Task: estimate the r2SCAN result for Ca3Cu2Si4 [C2/m].
Answer: worst-axis ρ0λ 51.0 ×10⁻¹⁶ Ω m²

Task: estimate the r2SCAN result for Ti8MoBi2 [C2/m, No. 12].
Answer: worst-axis ρ0λ 47.0 ×10⁻¹⁶ Ω m²

Q: What does r2SCAN give for Cu6Zn2Ge [P-1, No. 2]?
A: The worst-axis ρ0λ is 10.9 ×10⁻¹⁶ Ω m².

Task: estimate the r2SCAN result for Sr2Rh3Sn4 [Fmmm].
Answer: worst-axis ρ0λ 30.2 ×10⁻¹⁶ Ω m²

Task: estimate the r2SCAN result for ZrTiCoPd [P4mm, No. 99].
Answer: worst-axis ρ0λ 31.0 ×10⁻¹⁶ Ω m² and transport spin polarisation 29 %

Task: estimate the r2SCAN result for Mg2CuGa3 [Pmm2, No. 25].
Answer: worst-axis ρ0λ 16.8 ×10⁻¹⁶ Ω m²

Q: What does r2SCAN give for V3CoRh6 [P21/m, No. 11]?
A: The worst-axis ρ0λ is 26.0 ×10⁻¹⁶ Ω m² and the transport spin polarisation is 19 %.

Task: estimate the r2SCAN result for Sc5Mg4Al [P4/mmm].
Answer: worst-axis ρ0λ 23.9 ×10⁻¹⁶ Ω m² and transport spin polarisation 3 %

Q: What does r2SCAN give for Co3Sn5Ge [C2/m, No. 12]?
A: The worst-axis ρ0λ is 41.9 ×10⁻¹⁶ Ω m² and the transport spin polarisation is 98 %.

Q: What does r2SCAN give for LaIn3 [I4/mmm, No. 139]?
A: The worst-axis ρ0λ is 16.6 ×10⁻¹⁶ Ω m².

Q: What does r2SCAN give for AgAu3Zn [P-1, No. 2]?
A: The worst-axis ρ0λ is 13.2 ×10⁻¹⁶ Ω m².

Q: What does r2SCAN give for La3Pd2Pt2Ge4 [Immm, No. 71]?
A: The worst-axis ρ0λ is 28.0 ×10⁻¹⁶ Ω m².

Q: What does r2SCAN give for Zr3ZnC [Cmcm, No. 63]?
A: The worst-axis ρ0λ is 31.2 ×10⁻¹⁶ Ω m².

Task: estimate the r2SCAN result for SrNi3Ge2 [P63/mmc].
Answer: worst-axis ρ0λ 147 ×10⁻¹⁶ Ω m²

Q: What does r2SCAN give for Hf3RhCu2Al3 [P-62m, No. 189]?
A: The worst-axis ρ0λ is 22.4 ×10⁻¹⁶ Ω m².

Task: estimate the r2SCAN result for Sc4RhAl3 [P4/mmm].
Answer: worst-axis ρ0λ 31.9 ×10⁻¹⁶ Ω m²

Q: What does r2SCAN give for ScMgNi [I4mm]?
A: The worst-axis ρ0λ is 14.5 ×10⁻¹⁶ Ω m².

Q: What does r2SCAN give for Sr2Ir3Ge5 [Ibam, No. 72]?
A: The worst-axis ρ0λ is 30.0 ×10⁻¹⁶ Ω m².

Task: estimate the r2SCAN result for Zr2TiAgC [P4/mmm, No. 123].
Answer: worst-axis ρ0λ 18.7 ×10⁻¹⁶ Ω m²

Q: What does r2SCAN give for V6CrNi [Cmmm]?
A: The worst-axis ρ0λ is 14.4 ×10⁻¹⁶ Ω m² and the transport spin polarisation is -5 %.

Task: estimate the r2SCAN result for Ti2SiAs3 [P-4m2, No. 115].
Answer: worst-axis ρ0λ 80.1 ×10⁻¹⁶ Ω m²

Q: What does r2SCAN give for Pt7InB2 [C222, No. 21]?
A: The worst-axis ρ0λ is 24.5 ×10⁻¹⁶ Ω m².

Q: What does r2SCAN give for ScAg4Sn [P6/mmm, No. 191]?
A: The worst-axis ρ0λ is 23.5 ×10⁻¹⁶ Ω m².

Q: What does r2SCAN give for Sr3Ni3Zn [Cmcm, No. 63]?
A: The worst-axis ρ0λ is 31.0 ×10⁻¹⁶ Ω m².

Task: estimate the r2SCAN result for FeNi2 [Immm, No. 71].
Answer: worst-axis ρ0λ 11.0 ×10⁻¹⁶ Ω m² and transport spin polarisation 56 %

Q: What does r2SCAN give for Mg2NiIrAs2 [Ibam, No. 72]?
A: The worst-axis ρ0λ is 30.9 ×10⁻¹⁶ Ω m².

Task: estimate the r2SCAN result for Pd12Cu6In [R-3, No. 148].
Answer: worst-axis ρ0λ 22.9 ×10⁻¹⁶ Ω m²

Q: What does r2SCAN give for BaLaSn2 [Cmcm, No. 63]?
A: The worst-axis ρ0λ is 75.2 ×10⁻¹⁶ Ω m².

Q: What does r2SCAN give for ScCrMn [Amm2]?
A: The worst-axis ρ0λ is 51.9 ×10⁻¹⁶ Ω m².

Task: estimate the r2SCAN result for Ag5Zn4Al [P4/mmm, No. 123].
Answer: worst-axis ρ0λ 11.8 ×10⁻¹⁶ Ω m²

Q: What does r2SCAN give for La2Rh3AgAs4 [P-4m2, No. 115]?
A: The worst-axis ρ0λ is 39.1 ×10⁻¹⁶ Ω m².

Task: estimate the r2SCAN result for Sc5Se4S [Immm, No. 71].
Answer: worst-axis ρ0λ 12.4 ×10⁻¹⁶ Ω m²